Relaxed structures from a DFT study of Pt at the coincidence interface of Ru(0001) with β-Si3N4(0001)

They can include metastable forms and reference structures, such as a clean host or a free molecule. Learned potentials proposed many of the starting structures, and made any amorphous part.

A periodic cell (N96PtRu149Si72), relaxed in r2SCAN with the first 67 atoms held:
318
Lattice="13.5215 0 0 -6.7608 11.71 0 0 0 24.551" pbc="T T T"
Ru 2.24 0.791 0.638
Ru 4.955 5.45 0.638
Ru -3.128 5.488 0.618
Ru -0.438 5.472 0.638
Ru 6.314 7.772 0.618
Ru -3.189 10.163 0.618
Ru 4.944 0.763 0.735
Ru -0.457 0.888 0.662
Ru -1.814 3.144 0.735
Ru 6.22 3.066 0.662
Ru 9.002 3.11 0.68
Ru 7.588 5.405 0.707
Ru -1.715 7.775 0.707
Ru 0.995 7.759 0.662
Ru 3.627 7.806 0.735
Ru -0.434 10.147 0.68
Ru -5.877 10.243 0.707
Ru 4.95 10.166 0.68
Ru 7.614 0.785 0.839
Ru 10.392 0.82 0.839
Ru 3.578 3.05 0.823
Ru 0.849 3.183 0.823
Ru 2.329 5.48 0.823
Ru -4.508 7.808 0.788
Ru 2.273 10.108 0.839
N 11.282 1.07 21.818
N 2.063 1.39 21.819
N 6.953 1.432 21.818
N 4.525 4.998 21.819
N 0.169 5.326 21.819
N 8.827 5.316 21.804
N -2.257 8.893 21.804
N 2.044 9.211 21.818
N 6.948 9.215 21.804
Si 9.543 3.704 21.879
Si -1.563 5.524 21.944
Si 5.563 6.399 21.944
Si 5.194 9.401 21.879
Si -1.219 10.318 21.879
Si -4.003 11.5 21.944
N 4.497 0.027 22.009
Si 5.221 1.648 21.953
Si -1.186 2.462 21.953
N -2.228 3.9 22.009
Si 2.723 7.603 21.953
N 4.488 7.787 22.009
N 9.013 0.001 23.216
Si 10.805 0.17 23.215
Si 7.971 1.469 23.215
N 8.974 2.833 23.203
N 2.252 3.904 23.213
Si 8.375 6.158 23.232
N -4.508 7.808 23.184
Si -2.761 8.08 23.232
Si 7.904 9.185 23.232
Si 1.502 10.075 23.215
N -0.181 10.261 23.203
N 4.724 10.329 23.203
Si 1.597 2.174 23.281
Si 4.079 4.202 23.281
Si 1.082 5.337 23.281
N -0.166 2.264 23.372
N 4.882 2.631 23.372
N -2.109 6.414 23.38
N 6.606 6.427 23.38
N 2.041 6.818 23.372
N -4.501 10.583 23.38
Ru 10.341 3.922 2.736
Ru 4.985 8.603 2.735
Ru -1.804 10.901 2.737
Ru 0.915 1.543 2.778
Ru 3.596 1.51 2.808
Ru 6.29 1.572 2.789
Ru 11.735 1.579 2.788
Ru -0.493 3.941 2.807
Ru 2.254 3.906 2.82
Ru 4.968 3.927 2.779
Ru 7.65 3.891 2.76
Ru -1.827 6.237 2.844
Ru 0.878 6.246 2.78
Ru 9.011 6.204 2.755
Ru 3.658 6.266 2.806
Ru -3.117 8.609 2.758
Ru -0.431 8.588 2.764
Ru 2.259 8.568 2.787
Ru 7.625 8.614 2.755
Ru -4.487 10.918 2.844
Ru 6.3 10.948 2.762
Ru 8.994 1.584 2.864
Ru 6.314 6.271 2.852
Ru 0.895 10.903 2.864
Ru 3.633 10.941 2.863
Ru 2.249 0.78 4.91
Ru 4.961 0.774 4.935
Ru 7.645 0.781 4.934
Ru 10.369 0.796 4.933
Ru 13.066 0.785 4.925
Ru 0.886 3.118 4.924
Ru 3.616 3.116 4.927
Ru 6.308 3.121 4.935
Ru 9.014 3.144 4.923
Ru 11.706 3.124 4.935
Ru -0.455 5.471 4.91
Ru 2.252 5.482 4.927
Ru 4.961 5.465 4.913
Ru 7.664 5.458 4.909
Ru 10.355 5.456 4.922
Ru -4.509 7.809 4.915
Ru -1.802 7.818 4.904
Ru 0.902 7.808 4.928
Ru 3.607 7.816 4.941
Ru 6.301 7.822 4.921
Ru -3.144 10.147 4.921
Ru -0.472 10.142 4.925
Ru 2.261 10.137 4.934
Ru 4.972 10.137 4.922
Ru 7.651 10.151 4.905
Ru 2.251 3.907 7.045
Ru 9.022 6.262 7.039
Ru 7.672 8.584 7.039
Ru 0.9 1.572 7.09
Ru 3.609 1.585 7.095
Ru 6.313 1.589 7.096
Ru 9.021 1.568 7.09
Ru 11.737 1.554 7.089
Ru -0.436 3.894 7.092
Ru 4.951 3.901 7.087
Ru 7.673 3.902 7.059
Ru 10.375 3.891 7.072
Ru 0.905 6.248 7.093
Ru 3.585 6.244 7.088
Ru 6.316 6.245 7.086
Ru -1.801 6.258 7.081
Ru -3.173 8.588 7.051
Ru -0.453 8.601 7.067
Ru 2.236 8.583 7.094
Ru 4.943 8.596 7.07
Ru -4.513 10.932 7.081
Ru -1.794 10.947 7.072
Ru 0.897 10.937 7.088
Ru 3.604 10.929 7.087
Ru 6.303 10.93 7.065
Ru 4.933 5.452 9.143
Ru 7.73 5.458 9.138
Ru 10.352 5.475 9.149
Ru 6.326 7.829 9.13
Ru 7.624 10.106 9.15
Ru -0.428 0.753 9.246
Ru 2.25 0.809 9.162
Ru 7.666 0.8 9.214
Ru 10.374 0.774 9.215
Ru 4.962 0.856 9.212
Ru -1.744 3.084 9.209
Ru 9.015 3.118 9.209
Ru -0.434 5.46 9.165
Ru 0.857 7.808 9.248
Ru 3.543 7.772 9.215
Ru 9.007 7.805 9.234
Ru -1.827 7.869 9.152
Ru -3.153 10.139 9.15
Ru 2.239 10.15 9.216
Ru -0.445 10.161 9.211
Ru 4.947 10.156 9.206
Ru 0.898 3.093 9.262
Ru 3.634 3.143 9.262
Ru 6.324 3.175 9.255
Ru 2.224 5.486 9.26
Ru -1.852 6.289 11.115
Ru -4.519 10.877 11.112
Ru 10.503 3.912 11.219
Pt 6.383 6.277 11.22
Ru 4.895 8.497 11.222
Ru -1.876 11.042 11.221
Ru 11.725 1.425 11.284
Ru 9.037 1.529 11.261
Ru 6.427 1.643 11.287
Ru 2.25 3.907 11.255
Ru 7.719 3.976 11.333
Ru 9.078 6.19 11.322
Ru -3.117 8.644 11.311
Ru -0.55 8.574 11.326
Ru 7.625 8.644 11.302
Ru 2.126 8.659 11.286
Ru 3.558 10.928 11.261
Ru 6.382 10.868 11.32
Ru 0.936 10.989 11.265
Ru 0.974 1.51 11.359
Ru 3.576 1.676 11.38
Ru -0.346 3.9 11.384
Ru 4.95 3.969 11.366
Ru 0.834 6.218 11.356
Ru 3.512 6.178 11.378
N 2.102 1.391 13.225
N 4.496 5.022 13.235
N 0.153 5.292 13.223
N 8.685 5.282 13.23
N -2.152 8.768 13.227
N 7.001 9.366 13.236
N 11.312 1.208 13.323
N 6.815 1.379 13.324
Si 5.107 1.55 13.332
Si -1.209 2.603 13.329
Si 9.384 3.714 13.313
Si -1.581 5.586 13.282
Si 5.598 6.374 13.32
Si 2.852 7.551 13.33
N 2.15 9.116 13.322
Si 5.296 9.527 13.316
Si -1.154 10.164 13.311
Si -4.05 11.451 13.283
N 11.145 3.971 13.357
N 4.625 7.875 13.364
N -2.255 11.564 13.358
N 2.25 3.9 14.53
Si 10.765 0.253 14.626
Si 7.916 1.386 14.628
Si 1.567 2.292 14.622
Si 3.985 4.109 14.629
Si 1.2 5.298 14.622
Si 8.284 6.201 14.64
N 9.013 7.804 14.579
Si -2.753 7.969 14.639
Si 7.994 9.243 14.643
Si 1.598 10.065 14.628
N 2.253 11.708 14.552
N -0.177 2.515 14.726
N 4.667 2.489 14.73
N 8.935 2.826 14.711
N -2.044 6.388 14.745
N 6.556 6.374 14.749
N 2.264 6.699 14.728
N -0.158 10.225 14.708
N 4.741 10.361 14.71
N -4.513 10.647 14.746
N 4.517 -0.001 16.113
N 11.268 1.054 16.114
N 2.021 1.428 16.1
N 6.972 1.423 16.116
Si 5.221 1.62 16.146
Si -1.207 2.471 16.143
Si 9.498 3.708 16.119
N 11.263 3.891 16.112
N 4.51 4.938 16.104
N 0.226 5.338 16.1
N 8.781 5.326 16.093
Si -1.535 5.506 16.145
Si 2.742 7.613 16.145
N 4.5 7.812 16.114
N -2.246 8.843 16.091
N 2.04 9.228 16.115
N 6.983 9.245 16.095
Si 5.224 9.434 16.12
Si -1.203 10.272 16.118
Si -4.004 11.529 16.145
Si 5.536 6.378 16.153
N 9.013 -0.001 17.531
Si 10.771 0.193 17.539
Si 7.967 1.424 17.54
Si 1.537 2.286 17.54
N 2.252 3.902 17.525
Si 4.009 4.09 17.543
Si 1.21 5.329 17.54
Si 8.298 6.19 17.53
N -4.508 7.806 17.52
Si -2.749 7.992 17.529
Si 7.974 9.235 17.531
Si 1.542 10.09 17.539
N -0.221 2.458 17.582
N 4.74 2.482 17.584
N 8.995 2.865 17.556
N -2.016 6.379 17.578
N 6.534 6.36 17.582
N 2.238 6.766 17.583
N -0.22 10.26 17.554
N 4.743 10.291 17.555
N -4.519 10.677 17.579
N 4.504 0.001 19.03
N 11.286 1.035 18.981
N 2.016 1.421 18.984
N 6.98 1.45 18.982
Si 5.22 1.619 19.028
Si -1.209 2.475 19.027
Si 9.512 3.714 18.99
N -2.252 3.904 19.029
N 4.52 4.939 18.985
N 0.222 5.348 18.984
N 8.776 5.325 18.969
Si -1.538 5.519 19.023
Si 5.547 6.378 19.026
Si 2.746 7.614 19.027
N 4.506 7.803 19.03
N -2.24 8.841 18.967
N 2.013 9.224 18.982
N 6.983 9.253 18.969
Si 5.22 9.42 18.991
Si -1.213 10.284 18.989
Si -4.012 11.522 19.023
N 9.013 0 20.439
Si 10.776 0.181 20.408
Si 7.976 1.437 20.409
Si 1.538 2.286 20.418
N 9.018 2.866 20.42
N 2.252 3.904 20.442
Si 4.01 4.094 20.42
Si 1.208 5.331 20.419
Si 8.297 6.195 20.398
N -4.508 7.807 20.417
Si -2.753 7.993 20.397
Si 7.975 9.235 20.398
Si 1.527 10.093 20.408
N -0.232 10.281 20.42
N 4.732 10.274 20.42
N -0.217 2.462 20.47
N 4.735 2.486 20.471
N -2.03 6.382 20.467
N 6.54 6.374 20.468
N 2.239 6.763 20.471
N -4.513 10.666 20.467

A periodic cell (N96PtRu149Si72), relaxed in r2SCAN with the first 67 atoms held:
318
Lattice="13.5215 0 0 -6.7608 11.71 0 0 0 24.551" pbc="T T T"
Ru 2.24 0.791 0.638
Ru 4.955 5.45 0.638
Ru -3.128 5.488 0.618
Ru -0.438 5.472 0.638
Ru 6.314 7.772 0.618
Ru -3.189 10.163 0.618
Ru 4.944 0.763 0.735
Ru -0.457 0.888 0.662
Ru -1.814 3.144 0.735
Ru 6.22 3.066 0.662
Ru 9.002 3.11 0.68
Ru 7.588 5.405 0.707
Ru -1.715 7.775 0.707
Ru 0.995 7.759 0.662
Ru 3.627 7.806 0.735
Ru -0.434 10.147 0.68
Ru -5.877 10.243 0.707
Ru 4.95 10.166 0.68
Ru 7.614 0.785 0.839
Ru 10.392 0.82 0.839
Ru 3.578 3.05 0.823
Ru 0.849 3.183 0.823
Ru 2.329 5.48 0.823
Ru -4.508 7.808 0.788
Ru 2.273 10.108 0.839
N 11.282 1.07 21.818
N 2.063 1.39 21.819
N 6.953 1.432 21.818
N 4.525 4.998 21.819
N 0.169 5.326 21.819
N 8.827 5.316 21.804
N -2.257 8.893 21.804
N 2.044 9.211 21.818
N 6.948 9.215 21.804
Si 9.543 3.704 21.879
Si -1.563 5.524 21.944
Si 5.563 6.399 21.944
Si 5.194 9.401 21.879
Si -1.219 10.318 21.879
Si -4.003 11.5 21.944
N 4.497 0.027 22.009
Si 5.221 1.648 21.953
Si -1.186 2.462 21.953
N -2.228 3.9 22.009
Si 2.723 7.603 21.953
N 4.488 7.787 22.009
N 9.013 0.001 23.216
Si 10.805 0.17 23.215
Si 7.971 1.469 23.215
N 8.974 2.833 23.203
N 2.252 3.904 23.213
Si 8.375 6.158 23.232
N -4.508 7.808 23.184
Si -2.761 8.08 23.232
Si 7.904 9.185 23.232
Si 1.502 10.075 23.215
N -0.181 10.261 23.203
N 4.724 10.329 23.203
Si 1.597 2.174 23.281
Si 4.079 4.202 23.281
Si 1.082 5.337 23.281
N -0.166 2.264 23.372
N 4.882 2.631 23.372
N -2.109 6.414 23.38
N 6.606 6.427 23.38
N 2.041 6.818 23.372
N -4.501 10.583 23.38
Ru 10.341 3.918 2.734
Ru 4.986 8.599 2.736
Ru -1.804 10.897 2.737
Ru 0.916 1.538 2.778
Ru 3.595 1.505 2.805
Ru 6.288 1.567 2.784
Ru 11.736 1.574 2.787
Ru -0.493 3.936 2.809
Ru 2.254 3.902 2.82
Ru 4.967 3.922 2.779
Ru 7.65 3.886 2.766
Ru -1.827 6.231 2.844
Ru 0.878 6.242 2.78
Ru 9.013 6.199 2.756
Ru 3.658 6.261 2.809
Ru 6.312 6.267 2.84
Ru -3.115 8.604 2.758
Ru -0.431 8.584 2.763
Ru 2.259 8.563 2.786
Ru 7.625 8.61 2.757
Ru -4.487 10.912 2.843
Ru 6.302 10.943 2.764
Ru 8.994 1.579 2.862
Ru 0.895 10.899 2.863
Ru 3.634 10.936 2.863
Ru 2.249 0.769 4.91
Ru 4.959 0.762 4.933
Ru 7.646 0.77 4.937
Ru 10.37 0.786 4.932
Ru 13.068 0.774 4.926
Ru 0.888 3.108 4.924
Ru 3.615 3.107 4.927
Ru 6.307 3.112 4.924
Ru 9.017 3.135 4.92
Ru 11.708 3.114 4.933
Ru 10.357 5.446 4.928
Ru -0.454 5.463 4.911
Ru 2.254 5.471 4.928
Ru 4.962 5.456 4.917
Ru 7.664 5.451 4.902
Ru -1.801 7.807 4.905
Ru 0.903 7.798 4.928
Ru 3.609 7.808 4.936
Ru 6.303 7.812 4.922
Ru 9.012 7.799 4.905
Ru -3.145 10.137 4.921
Ru -0.471 10.132 4.923
Ru 2.262 10.128 4.931
Ru 4.974 10.127 4.924
Ru 7.651 10.141 4.906
Ru 2.253 3.895 7.045
Ru 9.02 6.251 7.041
Ru -3.172 8.569 7.045
Ru 9.028 1.543 7.081
Ru 11.741 1.535 7.091
Ru 0.899 1.555 7.09
Ru 3.606 1.568 7.095
Ru 6.309 1.564 7.078
Ru -0.436 3.878 7.095
Ru 4.95 3.887 7.09
Ru 7.67 3.887 7.056
Ru 10.381 3.876 7.065
Ru -1.802 6.24 7.084
Ru 0.908 6.233 7.09
Ru 3.589 6.227 7.097
Ru 6.317 6.231 7.075
Ru -0.453 8.583 7.066
Ru 2.236 8.566 7.091
Ru 4.944 8.576 7.074
Ru 7.674 8.564 7.053
Ru -4.514 10.914 7.081
Ru -1.796 10.929 7.069
Ru 0.898 10.919 7.085
Ru 3.607 10.911 7.088
Ru 6.304 10.912 7.068
Ru 7.728 5.438 9.125
Ru 10.385 0.746 9.214
Ru 13.095 0.729 9.248
Ru 2.245 0.787 9.161
Ru 4.956 0.827 9.201
Ru 7.665 0.776 9.205
Ru -1.743 3.064 9.21
Ru 6.318 3.141 9.203
Ru 9.024 3.093 9.16
Ru -0.426 5.442 9.162
Ru 4.944 5.433 9.166
Ru 10.341 5.449 9.157
Ru -1.83 7.849 9.153
Ru 0.859 7.789 9.249
Ru 3.543 7.763 9.215
Ru 6.323 7.796 9.152
Ru 9.008 7.783 9.237
Ru -3.155 10.115 9.15
Ru -0.448 10.139 9.205
Ru 2.24 10.127 9.215
Ru 4.948 10.133 9.215
Ru 7.622 10.083 9.158
Ru 0.901 3.08 9.264
Ru 3.628 3.123 9.258
Ru 2.225 5.469 9.267
Ru 6.378 6.243 11.121
Ru -1.84 6.26 11.105
Ru -4.514 10.868 11.114
Ru 9.043 1.464 11.248
Ru 10.503 3.886 11.228
Ru 4.913 8.442 11.221
Ru -1.875 11.024 11.216
Ru 11.725 1.404 11.289
Ru 6.41 1.597 11.27
Ru 2.266 3.89 11.259
Ru -3.124 8.608 11.312
Ru -0.554 8.555 11.325
Ru 2.128 8.634 11.289
Ru 7.602 8.577 11.32
Ru 6.384 10.84 11.338
Ru 3.544 10.915 11.269
Ru 0.927 10.954 11.259
Ru 0.97 1.498 11.353
Ru 3.564 1.639 11.371
Ru -0.355 3.886 11.382
Pt 7.713 3.881 11.37
Ru 4.956 3.968 11.364
Ru 3.552 6.149 11.389
Ru 0.822 6.205 11.358
Ru 9.047 6.187 11.354
N 2.095 1.409 13.216
N 4.514 5.044 13.224
N 0.142 5.302 13.225
N -2.143 8.776 13.226
N 7.006 9.395 13.226
N 11.305 1.219 13.317
N 6.812 1.363 13.317
Si 5.11 1.557 13.329
Si -1.232 2.625 13.331
Si 9.326 3.84 13.313
N 11.122 3.986 13.349
N 8.855 5.48 13.323
Si -1.595 5.599 13.29
Si 5.655 6.388 13.291
Si 2.879 7.566 13.333
N 2.176 9.137 13.323
Si 5.293 9.545 13.309
Si -1.15 10.177 13.312
Si -4.053 11.472 13.279
N 4.65 7.886 13.359
N -2.258 11.573 13.354
N 2.253 3.921 14.517
N 9.014 0.026 14.554
Si 10.764 0.269 14.627
Si 7.916 1.421 14.616
Si 1.562 2.313 14.616
Si 3.991 4.13 14.618
Si 1.2 5.318 14.617
N -4.496 7.891 14.636
Si 1.604 10.087 14.626
N -0.184 2.533 14.721
N 4.672 2.507 14.72
N 8.899 2.892 14.69
Si 8.317 6.295 14.7
N 2.269 6.717 14.723
Si -2.742 8.002 14.652
Si 7.992 9.298 14.651
N -0.154 10.237 14.708
N 4.741 10.377 14.707
N -4.522 10.697 14.747
N -2.035 6.419 14.752
N 6.578 6.4 14.757
N 4.522 0.022 16.111
N 11.266 1.073 16.114
N 6.976 1.444 16.109
N 2.023 1.456 16.097
Si 5.227 1.642 16.14
Si -1.21 2.492 16.142
Si 9.49 3.742 16.115
N 11.26 3.913 16.107
N 4.515 4.954 16.097
N 0.229 5.354 16.098
N 8.796 5.368 16.125
Si -1.533 5.528 16.146
Si 5.544 6.396 16.148
Si 2.745 7.63 16.143
N 4.502 7.829 16.112
N -2.233 8.868 16.104
N 2.045 9.247 16.114
N 6.979 9.278 16.097
Si 5.221 9.452 16.12
Si -1.195 10.294 16.122
Si -4 11.56 16.147
N 9.014 0.016 17.531
Si 10.77 0.209 17.538
Si 7.969 1.441 17.534
Si 1.538 2.305 17.539
N 8.994 2.884 17.549
N 2.255 3.919 17.523
Si 4.012 4.106 17.538
Si 1.212 5.345 17.538
N -4.507 7.828 17.538
Si -2.748 8.011 17.534
Si 7.974 9.257 17.532
Si 1.546 10.106 17.54
N -0.222 2.474 17.581
N 4.743 2.498 17.581
Si 8.298 6.212 17.555
N -2.013 6.397 17.582
N 6.533 6.378 17.587
N 2.239 6.782 17.58
N -0.215 10.28 17.559
N 4.739 10.306 17.557
N -4.517 10.697 17.576
N 4.506 0.013 19.03
N 11.286 1.045 18.983
N 2.017 1.434 18.982
N 6.982 1.462 18.978
Si 5.222 1.63 19.025
Si -1.209 2.486 19.027
Si 9.512 3.724 18.989
N -2.251 3.914 19.029
N 4.52 4.949 18.985
N 8.776 5.335 18.981
N 0.223 5.358 18.982
Si -1.537 5.53 19.023
Si 5.546 6.389 19.027
Si 2.746 7.625 19.027
N 4.505 7.814 19.031
N -2.237 8.853 18.974
N 2.014 9.234 18.981
N 6.982 9.268 18.969
Si 5.219 9.432 18.989
Si -1.211 10.296 18.992
Si -4.011 11.534 19.023
N 9.013 0.005 20.439
Si 10.776 0.186 20.407
Si 7.975 1.442 20.406
Si 1.538 2.291 20.419
N 9.019 2.87 20.418
N 2.252 3.909 20.443
Si 4.011 4.098 20.418
Si 1.209 5.336 20.417
Si 8.295 6.202 20.405
N -4.509 7.813 20.423
Si -2.753 7.997 20.398
Si 7.975 9.241 20.397
Si 1.528 10.099 20.41
N -0.23 10.287 20.422
N 4.732 10.279 20.422
N -0.217 2.467 20.471
N 4.736 2.491 20.471
N -2.03 6.387 20.469
N 6.539 6.38 20.47
N 2.239 6.768 20.469
N -4.512 10.672 20.465

A periodic cell (N96PtRu149Si72), relaxed in r2SCAN with the first 67 atoms held:
318
Lattice="13.5215 0 0 -6.7608 11.71 0 0 0 24.551" pbc="T T T"
Ru 2.24 0.791 0.638
Ru 4.955 5.45 0.638
Ru -3.128 5.488 0.618
Ru -0.438 5.472 0.638
Ru 6.314 7.772 0.618
Ru -3.189 10.163 0.618
Ru 4.944 0.763 0.735
Ru -0.457 0.888 0.662
Ru -1.814 3.144 0.735
Ru 6.22 3.066 0.662
Ru 9.002 3.11 0.68
Ru 7.588 5.405 0.707
Ru -1.715 7.775 0.707
Ru 0.995 7.759 0.662
Ru 3.627 7.806 0.735
Ru -0.434 10.147 0.68
Ru -5.877 10.243 0.707
Ru 4.95 10.166 0.68
Ru 7.614 0.785 0.839
Ru 10.392 0.82 0.839
Ru 3.578 3.05 0.823
Ru 0.849 3.183 0.823
Ru 2.329 5.48 0.823
Ru -4.508 7.808 0.788
Ru 2.273 10.108 0.839
N 11.282 1.07 21.818
N 2.063 1.39 21.819
N 6.953 1.432 21.818
N 4.525 4.998 21.819
N 0.169 5.326 21.819
N 8.827 5.316 21.804
N -2.257 8.893 21.804
N 2.044 9.211 21.818
N 6.948 9.215 21.804
Si 9.543 3.704 21.879
Si -1.563 5.524 21.944
Si 5.563 6.399 21.944
Si 5.194 9.401 21.879
Si -1.219 10.318 21.879
Si -4.003 11.5 21.944
N 4.497 0.027 22.009
Si 5.221 1.648 21.953
Si -1.186 2.462 21.953
N -2.228 3.9 22.009
Si 2.723 7.603 21.953
N 4.488 7.787 22.009
N 9.013 0.001 23.216
Si 10.805 0.17 23.215
Si 7.971 1.469 23.215
N 8.974 2.833 23.203
N 2.252 3.904 23.213
Si 8.375 6.158 23.232
N -4.508 7.808 23.184
Si -2.761 8.08 23.232
Si 7.904 9.185 23.232
Si 1.502 10.075 23.215
N -0.181 10.261 23.203
N 4.724 10.329 23.203
Si 1.597 2.174 23.281
Si 4.079 4.202 23.281
Si 1.082 5.337 23.281
N -0.166 2.264 23.372
N 4.882 2.631 23.372
N -2.109 6.414 23.38
N 6.606 6.427 23.38
N 2.041 6.818 23.372
N -4.501 10.583 23.38
Ru 10.342 3.921 2.737
Ru 4.987 8.602 2.735
Ru -1.801 10.901 2.737
Ru 0.917 1.541 2.78
Ru 3.599 1.509 2.808
Ru 6.294 1.569 2.79
Ru 11.739 1.579 2.785
Ru -0.491 3.939 2.809
Ru 2.256 3.905 2.82
Ru 4.97 3.925 2.78
Ru 7.653 3.89 2.764
Ru -1.823 6.236 2.844
Ru 0.881 6.245 2.781
Ru 9.015 6.202 2.757
Ru 3.659 6.266 2.81
Ru 6.315 6.271 2.844
Ru -3.113 8.608 2.757
Ru -0.429 8.587 2.763
Ru 2.261 8.567 2.784
Ru 7.627 8.613 2.757
Ru -4.485 10.916 2.844
Ru 6.302 10.948 2.761
Ru 8.996 1.583 2.863
Ru 0.897 10.903 2.862
Ru 3.635 10.939 2.869
Ru -0.451 0.783 4.936
Ru 2.254 0.777 4.911
Ru 4.966 0.772 4.936
Ru 7.651 0.779 4.946
Ru 10.374 0.795 4.933
Ru 0.891 3.116 4.927
Ru 3.621 3.114 4.929
Ru 6.314 3.119 4.928
Ru 9.019 3.143 4.925
Ru 11.712 3.121 4.936
Ru -0.45 5.469 4.91
Ru 2.257 5.478 4.929
Ru 4.966 5.463 4.911
Ru 7.67 5.456 4.906
Ru 10.36 5.453 4.923
Ru -4.504 7.806 4.904
Ru -1.796 7.815 4.905
Ru 0.907 7.805 4.928
Ru 3.612 7.816 4.943
Ru 6.308 7.817 4.922
Ru -3.139 10.145 4.921
Ru -0.466 10.141 4.926
Ru 2.265 10.134 4.933
Ru 4.978 10.133 4.925
Ru 7.656 10.149 4.906
Ru 2.26 3.904 7.045
Ru 9.027 6.261 7.046
Ru -3.163 8.584 7.045
Ru 7.684 8.574 7.049
Ru 0.906 1.567 7.096
Ru 3.616 1.581 7.095
Ru 6.324 1.582 7.097
Ru 9.031 1.564 7.09
Ru 11.744 1.554 7.087
Ru -0.429 3.888 7.096
Ru 4.96 3.899 7.092
Ru 7.679 3.899 7.071
Ru 10.381 3.887 7.078
Ru 0.915 6.244 7.093
Ru 3.595 6.238 7.097
Ru 6.323 6.237 7.082
Ru -1.793 6.253 7.08
Ru -0.446 8.596 7.07
Ru 2.241 8.578 7.088
Ru 4.954 8.585 7.07
Ru -4.505 10.926 7.083
Ru -1.785 10.944 7.074
Ru 0.905 10.93 7.085
Ru 3.613 10.924 7.093
Ru 6.316 10.923 7.063
Ru 6.338 7.804 9.148
Ru -0.428 0.744 9.25
Ru 2.257 0.803 9.162
Ru 7.679 0.788 9.22
Ru 10.387 0.766 9.186
Ru 4.97 0.851 9.21
Ru -1.735 3.081 9.218
Ru 9.028 3.109 9.216
Ru 6.335 3.156 9.249
Ru 4.947 5.448 9.167
Ru -0.42 5.453 9.161
Ru 7.733 5.453 9.156
Ru 10.358 5.471 9.15
Ru -4.497 7.804 9.233
Ru 0.868 7.8 9.248
Ru 3.542 7.78 9.211
Ru -1.822 7.864 9.152
Ru -3.14 10.134 9.152
Ru 2.251 10.146 9.193
Ru 4.965 10.148 9.181
Ru 7.635 10.096 9.157
Ru -0.431 10.156 9.213
Ru 0.909 3.09 9.266
Ru 3.643 3.137 9.268
Ru 2.229 5.479 9.268
Ru -1.832 6.281 11.109
Ru 6.369 6.262 11.118
Ru -4.505 10.877 11.11
Ru 10.507 3.917 11.223
Ru 4.924 8.446 11.209
Ru -1.841 11.034 11.221
Ru 11.737 1.433 11.307
Ru 9.05 1.518 11.271
Ru 6.44 1.633 11.29
Ru 2.261 3.898 11.262
Ru 7.717 3.978 11.325
Ru 9.046 6.189 11.312
Ru -3.108 8.639 11.312
Ru -0.544 8.561 11.32
Ru 2.122 8.645 11.291
Ru 7.608 8.589 11.314
Ru 6.417 10.853 11.33
Ru 0.928 10.976 11.271
Ru 0.981 1.504 11.355
Ru 3.575 1.651 11.381
Ru -0.342 3.887 11.39
Ru 4.98 3.984 11.362
Ru 0.831 6.223 11.362
Ru 3.551 6.155 11.383
Pt 3.64 10.87 11.405
N 2.094 1.395 13.223
N 4.505 5.037 13.221
N 0.146 5.301 13.224
N 8.661 5.293 13.226
N -2.171 8.777 13.235
N 6.96 9.4 13.213
N 11.3 1.259 13.344
N 6.805 1.394 13.324
Si 5.099 1.56 13.332
Si -1.214 2.639 13.342
Si 9.374 3.731 13.314
Si -1.588 5.609 13.286
Si 5.615 6.404 13.283
Si 2.84 7.545 13.331
N 4.609 7.897 13.349
N 2.079 9.075 13.337
Si 5.235 9.57 13.293
Si -1.17 10.168 13.322
Si -4.056 11.456 13.282
N 11.134 4 13.359
N -2.262 11.573 13.361
N 8.999 0.003 14.547
N 2.249 3.908 14.518
Si 10.749 0.27 14.624
Si 7.907 1.394 14.627
Si 1.564 2.301 14.621
Si 3.983 4.125 14.619
Si 1.195 5.301 14.623
Si 8.265 6.215 14.637
N 8.99 7.82 14.57
Si -2.775 7.983 14.644
Si 7.965 9.26 14.626
Si 1.58 10.065 14.628
N -0.178 2.534 14.733
N 4.659 2.501 14.727
N 8.925 2.836 14.709
N -2.056 6.405 14.75
N 6.543 6.395 14.743
N 2.269 6.69 14.733
N -0.174 10.237 14.715
N 4.722 10.379 14.716
N -4.529 10.656 14.741
N 4.505 0.009 16.112
N 11.257 1.065 16.117
N 2.014 1.436 16.098
N 6.963 1.431 16.115
Si 5.212 1.629 16.144
Si -1.215 2.479 16.146
Si 9.489 3.718 16.117
N 11.255 3.901 16.111
N 4.505 4.946 16.099
N 0.218 5.346 16.099
N 8.771 5.336 16.088
Si -1.544 5.517 16.145
Si 5.527 6.39 16.144
Si 2.735 7.618 16.144
N 4.49 7.823 16.11
N -2.262 8.855 16.096
N 2.028 9.232 16.116
N 6.97 9.257 16.087
Si 5.212 9.446 16.116
Si -1.215 10.281 16.123
Si -4.015 11.536 16.142
N 9.006 0.004 17.53
Si 10.764 0.199 17.539
Si 7.96 1.43 17.538
Si 1.531 2.292 17.539
N 2.246 3.908 17.52
Si 4.004 4.098 17.539
Si 1.204 5.335 17.539
Si 8.288 6.196 17.527
N 9.005 7.812 17.517
Si -2.759 7.999 17.531
Si 7.964 9.241 17.523
Si 1.534 10.095 17.539
N -0.227 2.463 17.583
N 4.734 2.489 17.583
N 8.988 2.872 17.554
N -2.023 6.387 17.581
N 6.525 6.368 17.577
N 2.233 6.771 17.583
N -0.229 10.266 17.556
N 4.736 10.298 17.557
N -4.528 10.683 17.576
N 4.499 0.005 19.029
N 11.281 1.039 18.983
N 2.012 1.426 18.982
N 6.976 1.454 18.982
Si 5.215 1.623 19.027
Si -1.213 2.479 19.028
Si 9.507 3.718 18.988
N -2.256 3.908 19.029
N 4.515 4.943 18.983
N 8.77 5.329 18.965
N 0.217 5.352 18.984
Si -1.543 5.523 19.023
Si 5.543 6.382 19.023
Si 2.742 7.618 19.027
N 4.501 7.807 19.029
N -2.246 8.845 18.97
N 2.008 9.227 18.981
N 6.978 9.257 18.966
Si 5.215 9.425 18.989
Si -1.219 10.288 18.992
Si -4.018 11.525 19.021
N 9.011 0.002 20.44
Si 10.774 0.182 20.408
Si 7.974 1.439 20.407
Si 1.536 2.288 20.418
N 9.015 2.869 20.419
N 2.25 3.905 20.441
Si 4.009 4.096 20.418
Si 1.206 5.333 20.418
Si 8.294 6.196 20.397
N 9.011 7.809 20.417
Si -2.756 7.994 20.398
Si 7.972 9.236 20.395
Si 1.525 10.095 20.409
N -0.234 10.283 20.42
N 4.731 10.275 20.421
N -0.219 2.464 20.471
N 4.733 2.488 20.472
N -2.032 6.383 20.468
N 6.537 6.375 20.466
N 2.237 6.765 20.471
N -4.516 10.668 20.466
